First-principles data

| crystal | space group | case | theory | remark | result |
|---|---|---|---|---|---|
| In4AsP3 | P-43m | interstitial Mg, an ordered alloy, with the pure elements as reservoirs | HSE06 | a lower state may be missing; not checked against measurements | formation energy (EF = Eg/2) 0.03 eV; equilibrium charge state for a mid-gap Fermi level 2 e; formation energy E_f of the defect with charge +2 for a Fermi level at the top of the valence band -1.11 eV |
| gaseous Hf(SiH3)(OMe)3 | - | name: trimethoxo(silyl)hafnium | ωB97M-V//ωB97X-D3(BJ) | - | cation relaxation energy (E_relaxed − E_neutral geometry) -0.75 eV |
| I4/mmm Pt2Si(112) with 14.6 O atoms per nm², deposited at random and annealed | - | arithmetic mean, n = 2 samples, simulation cell 137 Å² in area | r2SCAN | not checked against measurements | k∥-conserving fraction of electron reflection 0.44; interband reflection fraction for electrons 0.35 |
| elementary step TiF4* + * → TiF3* + F* on C54-TiSi2(111) with Si termination | - | - | optB88-vdW//rev-vdW-DF2 | the same calculation in rev-vdW-DF2 missed its lab check; an earlier saddle may be higher | ETS − EIS, with the adsorbed reactant as initial state 0.12 eV; energy of the activated complex relative to the reactant in the gas phase -0.19 eV |
| gaseous WS3 | - | name: tungsten trisulfide | r2SCAN-D4//ωB97X-D3(BJ) | not checked against measurements | first vertical ionization energy 8.76 eV; adiabatic ionization energy (AIE) 8.63 eV; E(neutral) − E(anion) with both at the neutral equilibrium geometry 3.31 eV; adiabatic electron affinity 3.66 eV |
| clean Ir(111) | - | C atom (in C6H18HfN3; bonded to 3 H and N; C-N 1.45 Å) of the adsorbed product of the step Hf(NMe2)4 → Hf(NMe2)3* + NMe2*, θ = 0.98 nm⁻² | r2SCAN+rVV10 | the product may have lower forms | smallest bond length d(C–H) 1.09 Å; length of the longest carbon–hydrogen bond 1.10 Å; height above the topmost non-hydrogen atom of the adsorbate-free surface 4.0 Å |
| Nb(110) substrate with a pseudomorphic Cu coating | - | - | r2SCAN+rVV10 | - | lower principal misfit strain (positive if stretched) (against its own fcc (111)) 6.8 %; higher principal misfit strain (positive if stretched) (against its own fcc (111)) 30.8 %; biaxial strain ε vs. bcc (110) at equal volume per atom (tensile > 0) 16.5 % |
| bcc Mo(110)–fcc Cu(111) heterointerface (interfacial O, Γ = 45.2 atoms/nm²) | - | listed bottom to top, common cell with 11:14 surface unit cells, peak strain 1.7%, successive crystals' close-packed directions rotated 4° | PBEsol + Landauer transport | the same calculation in r2SCAN missed its lab check on sharp joins of pure metals; an idealized interface; its magnetic state is unsure; a lower structure may exist | specific resistance for spin-up electrons 32.8 fΩ m²; AR_↓ 27.5 fΩ m² |
| gaseous Ru(chd)(CO)⁺ | - | doublet, cation of: carbonyl(1,3-cyclohexadiene)ruthenium | ωB97X-D3(BJ) | - | center-to-ligand d_min(Ru–C) 1.945 Å; maximum centre-to-ligand Ru–C distance 2.279 Å; C-Ru-chd angle 132 degrees |
| isolated neutral La–Tl atom pair | - | lowest state found, head-on (180° c.m. scattering), c.m. energies | scalar-relativistic Hartree-Fock | not checked against measurements | classical turning point at 300 eV 1.055 Å; classical turning point at 1000 eV 0.792 Å; classical turning point at 3000 eV 0.581 Å |
| a regular Al-O bond near the interface of amorphous Al2O3 on amorphous InGaZnO4 | - | 0.8 Å into the amorphous Al2O3 from interface 2, total charge 0, reaction: Al-O + H2 → Al-H + H-O | RPBE | one path at one site in one model; a doubtful saddle; no saddle lies above both ends; not checked against measurements | ΔETS vs. neutral site + H2(g) 1.69 eV |
| InGaZnO4 with an amorphous structure | - | O atom (bonded to 3 Ga; 3.77 Å from the defect) at an O vacancy (charge +2; the missing O was bonded to 2 In and 1 Zn; nearest metals In at 2.0 Å, In at 2.1 Å, Zn at 2.8 Å, Zn at 3.5 Å and Ga at 3.6 Å) | LAK on r2SCAN geometries | such values missed their lab check; a learned potential made the glass; includes a lasting rearrangement of the glass | ¹⁷O C_Q 5.45 MHz |
| diamond cubic Si | Fd-3m | Au on Si's site next to B on Si's site, charge 0, Cs but nearly C3v symmetry, local vibrational mode: the highest of 2 | r2SCAN | the ground state's spin is unsure; another spin is lower in r2SCAN | mode kinetic energy fraction on the defect B 0.78; fraction of the mode's kinetic energy on a Si atom 2.05 Å from the defect's B atom (larger fraction of 2 such atoms) 0.11; kinetic energy fraction of the mode localized on the smaller contributor of the 2 Si neighbors at 2.05 Å from the defect B 0.09; tilt of the defect B atom's oscillation direction away from ⟨110⟩ 4 ° |
| Mn diffusion along the coincidence interface of Cu(111) with β-Si3N4(0001) | - | commensurate 9:1 interface supercell, rotated 0°, Si3N4 strained -0.3%/-0.3% | PBEsol | the same calculation in r2SCAN missed its lab check; an idealized interface | Mn–V pair migration energy along [-101] (Cu sites) 1.18 eV; Mn–V pair migration energy along [1-21] (Cu sites) 1.18 eV; Em of the Mn interstitial/interstitialcy along [-101] 1.93 eV; Em of the Mn interstitial/interstitialcy along [1-21] 1.93 eV |
| amorphous-phase Si4O5N2 | - | one Kr atom, solute at rest in its lowest-energy site in one amorphous cell, centred 3.15 Å from the nearest atom of the solute-free host, minimum solute–host separation r(Kr–O) = 3.20 Å | r2SCAN+rVV10 | a learned potential made the glass | krypton partial charge from Bader analysis 0.02 e; maximum atomic displacement of the glass 0.05 Å; strain energy of the glass network 0.01 eV |
| single S_Si defect 4.1 Å beneath the Si-terminated NbSi2(10-12) surface | - | - | r2SCAN+rVV10 on rescaled rev-vdW-DF2 geometries | the same calculation in rev-vdW-DF2 missed its lab check on pure metals | substitution energy of S for Si (S referenced to gas-phase H2S minus H2, Si to solid Si) 0.40 eV |
| amorphous SiO2 with 2.1 OSiMe3 and 2.1 OH per nm² | - | F atom (in F5Mo; bonded to Mo; one of 5 alike) of reacted MoF6 (split into CH3F5Mo (with CH3 from the slab, with no bond to the surface) and F (on Si)), coverage 0.69 per nm² | HSE06 ΔSCF on r2SCAN+rVV10 geometries | its lab check passed, but had no case like this; one small patch, and a learned potential made the glass; the surface is metastable, as it has a lower form; other products may be lower; less sure, as electrons probably drifted into a level that the hole pulls down | BE(F 1s) relative to E_vac of the surface prior to adsorption (single-line experimental calibration) 690.64 eV |
| isolated neutral Mg–Se atom pair | - | different orbitals for different spins, lowest state found | scalar-relativistic r2SCAN | - | number of spin-up minus spin-down electrons with the atoms 1.8 Å apart 0.00; number of spin-up minus spin-down electrons with the atoms 2 Å apart 0.00; number of spin-up minus spin-down electrons with the atoms 2.2 Å apart 0.00 |
| reaction O2* → 2 O* on Ni-terminated δ-Ni2Si(100) (axes b < a < c) | - | - | rev-vdW-DF2 | not checked against measurements | ΔE_rxn (species adsorbed separately) -3.60 eV |
| SiBr4 adsorbed on Si-terminated tetragonal WSi2(112) | - | - | RPBE//rev-vdW-DF2 | the same calculation in rev-vdW-DF2 missed its lab check | E_ads (negative if bound) 0.27 eV; formation energy E_f with respect to gaseous HBr, SiH4 and H2 -2.36 eV |
| amorphous Al2O3 with 7.2 F per nm² | - | surface Al atom (bonded to 2 F and 3 O; 1.5 Å below the surface's top heavy atom) | r2SCAN ΔSCF on r2SCAN+rVV10 geometries | its lab check passed, but had no case like this; one small patch, and a learned potential made the glass; the surface is metastable, as it has a lower form | Al 2p3/2 core-level shift with respect to the substrate line -0.10 eV; ΔBE_initial(Al 2p3/2) vs. substrate peak -0.58 eV; Al 2p3/2 final-state shift vs. the substrate line 0.48 eV |
| single Ni adatom on free-standing pristine monolayer h-BN under 4% biaxial tensile strain | - | - | RPBE on r2SCAN+rVV10 geometries | the same calculation in r2SCAN+rVV10 missed its lab check | maximum binding energy over all sites, relative to the free atom (positive = bound) 0.72 eV; penetration transition-state energy vs. free atom 3.48 eV |
| gas-phase dissociative ionization e⁻ + TiCl3(OEt) → TiCl2(OEt)⁺ + Cl + 2 e⁻ | - | - | r2SCAN-D4//ωB97X-D3(BJ) | not checked against measurements | minimum energy thermochemically required for the reaction at 0 K 12.04 eV |
| ZrB2 | P6/mmm, No. 191 | Cu_i center | RPBE on r2SCAN geometries | not checked against measurements; may not be converged with the cell's size; it pushes an atom of B off its site | solution energy of Cu relative to bulk Cu 6.54 eV |